compound	symmetry	case	functional	E_vac − E_VBM [eV]
SrZnOTe	Cmc2₁	(100) face, 6.4-Å-thick slab	r2SCAN+rVV10	5.05